First-principles data

a free-standing (001) film of 6 cation layers cut from antipolar orthorhombic (Pbca) Hf0.5Zr0.5O2, indexed on a 10.0 × 5.2 × 5.1 Å cell, Hf and Zr in alternate planes, at -3% biaxial strain, bare by r2SCAN+rVV10 (remark: not checked against measurements) → interlayer spacing between cation layers 1 and 2 (numbered from the surface, averaged over both faces) 2.562 angstrom, interlayer spacing between cation layers 2 and 3 (numbered from the surface, averaged over both faces) 2.592 angstrom, interlayer spacing between cation layers 3 and 4 (numbered from the surface, averaged over both faces) 2.587 angstrom
orthorhombic PtZr (space group Cmcm), r2SCAN cell and atomic positions, with b > c > a by HSE06 (remark: the lattice has imaginary phonons at 295 K in one or more functionals) → areal ballistic conductance for transport normal to the (111) plane 0.453 ×10¹⁵ S/m²
the reaction 2 NiSi(s) + NiCl2(g) → 3/2 Ni2Si(s) + 1/2 SiCl4(g) by optB88-vdW//rev-vdW-DF2 (remark: this method missed its lab check, putting depositions too far uphill) → E<sub>elec</sub>(products) − E<sub>elec</sub>(reactants) -3.21 eV, free energy change of the reaction at 200 °C, 1 bar of each gas -2.71 eV, free energy change of the reaction at 300 °C, 1 bar of each gas -2.61 eV, free energy change of the reaction at 400 °C, 1 bar of each gas -2.51 eV
amorphous SiO<sub>2</sub> with an amorphous HfO<sub>2</sub> overlayer, O atom (bonded to 3 Hf at 2.04 to 2.09 Å; 2.2 Å from the defect's centre; 5.2 Å into the amorphous HfO2 from the interface) at an O vacancy (charge +1; spin moment 1 μB; 5.5 Å into the amorphous HfO2 from the interface) in a stack by HSE06 (remark: one small model of the interface) → ground-state intrinsic atomic orbital (IAO) charge on the oxygen atom -0.76 e
theta-Al2O3 (space group C2/m), vacancy of Al next to a vacancy of O, charge -2, spin 1/2, on the Al site with 4 O at a mean 1.77 Å and the O site with 3 Al at a mean 1.83 Å, about Cs symmetry, nucleus: O with 3 Al at 1.77 to 1.89 Å, 1.86 Å from the atom with the most spin, mean of 2 alike by r2SCAN on HSE06 geometries (remark: in a test radical the isotropic part was over 25% off the all-electron value) → isotropic hyperfine interaction with the oxygen-17 nucleus -19.2 MHz, anisotropic ¹⁷O hyperfine coupling constant b (A∥ = a + 2b) -2.33 MHz
aqueous conversion of [Zn(C6H5O)(H2O)5]⁺ (octahedral, singlet, ligand bound by 1 phenolic O) to [Zn(C6H5O)(H2O)3]⁺ (tetrahedral, singlet, ligand bound by 1 phenolic O), balanced by liquid water; ligand, in any protonation state: phenolate by LC-ωPBE-D3(BJ)/SMD//B3LYP-D4 with no outer waters (remark: not checked against measurements) → standard Gibbs energy change (ΔG°, 25 °C) -0.3 kJ/mol
formation of TiI₃ and CH₃I from TiI₄ and CH₃ via gas-phase abstraction by PBE0-D3(BJ)//ωB97X-D3(BJ) (remark: the same calculation in ωB97M-V missed its lab check on activation energies) → enthalpy barrier at 298 K with respect to the free reactants on the doublet potential energy surface 20.4 kJ/mol
antipolar orthorhombic Pbca Hf<sub>0.5</sub>Zr<sub>0.5</sub>O<sub>2</sub> with an erbium cation fraction of 6.25% and a compensating oxygen-vacancy concentration of 1.56% of O sites, cell and ions relaxed to zero stress, single Hf<sub>15</sub>Zr<sub>15</sub>Er<sub>2</sub>O<sub>63</sub> SQS cell by PBEsol (remark: not checked against measurements) → ΔE vs. Pca2_1 -10.4 meV per formula unit
amorphous indium gallium zinc oxide (In:Ga:Zn = 2:1:1 in atomic ratio) with interstitial hydrogen, N = 171 atoms, sample 5 by DD-PBE0 (remark: a learned potential made the glass; the activation energy is too high, to judge by measurements) → long-range E<sub>m</sub> from the lowest-energy site in the +1 charge state 1.67 eV
SiO<sub>2</sub>(101) surface (α-cristobalite) bearing 4.9 OH/nm² as single silanols, reaction O-SiH2I* + H2O + H2O → O-SiH2(OH)* + HI + H2O (co-reactant's ligand exchange; following O-H* + SiH2I2 → O-SiH2I* + HI; the grafted Si is bonded to one O of the surface), slab model with a 1.63 nm² lateral cell by RPBE//r2SCAN+rVV10 (remark: r2SCAN+rVV10 missed its lab check on barriers; a higher saddle may lie on the way) → activation energy from an intermediate 0.17 eV, TS energy vs. separated reactants 0.24 eV, barrier for the back reaction out of an intermediate 0.63 eV, overall activation energy, largest rise from any state to a later one, with desorption included 0.90 eV
silicon oxycarbide (amorphous, 9 at% C, 0 at% H, model formula Si<sub>42</sub>C<sub>10</sub>O<sub>64</sub>), reaction Si-O + HCl → Si-Cl + H-O of one molecule with one Si-O bond, state: reactant complex, site: one bond picked for low E<sub>TS</sub>, r = 1.7 Å, attacked Si coordination: 3 O + 1 C, leaving O coordination: 2 Si at 125° to the bond by r2SCAN+rVV10 (remark: the glass is a bond-switching model) → net atomic charge on the attacked Si (Bader) 3.10 e, QTAIM charge of the leaving O atom -1.62 e, QTAIM charge of the molecule's Cl atom -0.35 e, partial charge (Bader) on the transferred H 0.35 e
Ti substituting for Si at the asymmetric 82° grain boundary (-1 3 -2)/(-1 0 1) in C54 TiSi2, lowest arrangement found, 4.97 antisite atoms per nm², with a the shortest axis and c the longest by PBEsol (remark: not checked against measurements; a lower structure may exist) → average segregation energy per antisite atom relative to a substitutional site in bulk TiSi<sub>2</sub> (negative if bound) -1.28 eV
amorphous Ge<sub>2</sub>As<sub>3</sub>Se<sub>5</sub> with one added Cu atom, total charge +1, sample mean over the set of cells by PBEsol on r2SCAN geometries (remark: not checked against measurements; a learned potential made the glass; the guest binds to a flaw of the glass in some cells) → migration barrier over 10 Å from the lowest-energy site 0.90 eV
gas-phase reaction Zr(NH2)4 → Zr(NH2)3 + NH2 by CCSD(T)//PBE0-D3(BJ) (remark: not checked against measurements) → DH_298 (bond dissociation enthalpy) 411.1 kJ/mol
In2O3 (Ia-3) with La on 3.12% of the In sites (9.5×10²⁰ cm⁻³), periodic array of neutral dopants, site beside 6 O, at the undoped r2SCAN lattice, site symmetry 2 by r2SCAN (remark: not checked against measurements; another form is close in energy, and other methods may prefer it) → solute lattice expansion coefficient (linear strain per solute number density) 4.04 Å^3, calculated E<sub>g</sub>(strained) − E<sub>g</sub>(unstrained) for the dopant-induced lattice strain alone -0.066 eV
3C-GaP, vanadium substituting for gallium, 1×10^20 uncharged defects per cm³, each with 2 unpaired electrons by HSE06 (partly with r2SCAN force constants) + T-matrix and Boltzmann transport (remark: the same calculation in r2SCAN missed its lab check; leaves out scattering by the defect's spin or reorientation; from a small supercell, whose images affect the defect strongly) → phononic thermal conductivity k<sub>ph</sub> at 200 K 101 W/mK, phononic thermal conductivity k<sub>ph</sub> at 400 K 54.1 W/mK, phononic thermal conductivity k<sub>ph</sub> at 600 K 36.5 W/mK
Si(100)-(2×1), with one Cl on each dimer atom, O atom (in O4Ru; bonded to Ru, and to 2 Si of the surface; O-Ru 2.26 Å, O-surface Si 1.65 to 1.72 Å; one of 2 alike) of reacted RuO4 (split into Ru (on Si) and 4 × O (on Si)), coverage 0.85 per nm² by PBEsol ΔSCF on r2SCAN+rVV10 geometries (remark: not checked against measurements; other products may be lower; less sure, as electrons probably drifted into a level that the hole pulls down) → O 1s binding energy shift relative to O bonded to Ru in gas-phase RuO<sub>4</sub> -2.02 eV
amorphous phase of Si<sub>4</sub>O<sub>5</sub>N<sub>2</sub>, reaction Si-O + HF → Si-F + H-O of one molecule with one Si-O bond, averaged over 3 representative bonds by r2SCAN on r2SCAN+rVV10 geometries (remark: barely checked against measurements; a learned potential made the glass; probably about 0.2 eV too low, to judge by coupled cluster on molecules; at some sites the attacked bond doesn't fully break; at some sites a higher saddle may lie on the way) → TS energy (relative to the isolated molecule and bare glass) 1.21 eV, activation energy relative to the molecule's lowest-energy state next to the bond 1.51 eV
amorphous InGaZnO<sub>4</sub> with a low mass density of 5.53 g cm⁻³, O atom (bonded to 4 In; 3.71 Å from the defect) at an O vacancy (charge +2; the missing O was bonded to 2 In and 1 Zn; nearest metals In at 2.2 Å, In at 2.4 Å, Zn at 2.6 Å, Zn at 3.7 Å and Zn at 3.7 Å) by LAK on r2SCAN geometries (remark: such values missed their lab check; a learned potential made the glass) → ¹⁷O C_Q 2.58 MHz
gas-phase reaction Zr(N(CH3)2)4 + cyclo[OSiH2OSiH2] → Zr(OSiH2OSiH2N(CH3)2)(N(CH3)2)3, second reactant: a molecular model of a siloxane ring of two Si; surface modeled: silica by transition-state theory with Eckart tunneling on PW6B95-D3(BJ)//ωB97X-D3(BJ) (remark: not checked against measurements; in ωB97M-V at 300 °C it's limited by collisions, so only an upper bound; overstated, as the saddle lies below the reactants) → log10 rate constant (cm3 molecule-1 s-1, 100 °C, high-P limit) -9.6, log10 rate constant (cm3 molecule-1 s-1, 200 °C, high-P limit) -9.5, log10 rate constant (cm3 molecule-1 s-1, 300 °C, high-P limit) -9.5, log10 rate constant (cm3 molecule-1 s-1, 400 °C, high-P limit) -9.4
[RuF₃(OH)(H₂O)₂]- (solvent: water), octahedrally coordinated, doublet spin state by ωB97M-V/SMD//B3LYP-D4 with no outer waters → min. Ru-F Wiberg bond order (WBO) 0.36, maximum Ru–F bond order (Wiberg) 0.41, Ru–OH Wiberg bond index 0.60, Ru–O(H2O) WBI 0.30
surface reaction CH<sub>2</sub>CH_ads → CH<sub>2</sub>C_ads + H_ads on single-crystal Mo(111) by r2SCAN+rVV10//rev-vdW-DF2 (remark: not checked against measurements) → reaction energy for separately adsorbed reactants and products -0.49 eV
gaseous IrH(EtCp)I by ωB97X-D3(BJ) → electric dipole moment 5.84 D
Si substituting for Ni at the coincidence interface of Si-terminated NiSi2(111) with Si-terminated 3C-SiC(111), one antisite atom per 1.13 nm², matched at 9:13 surface cells, rotated by 13.9°, SiC strained by 2.9% and 2.9% by PBEsol (remark: the same calculation in r2SCAN missed its lab check; an idealized interface, with no sites tried inside the SiC; the conductor would break within itself first; includes a transfer of charge that parted faces wouldn't have) → Rice–Wang ΔW per antisite atom segregated to the SiC fracture surface (negative if embrittling) -1.36 eV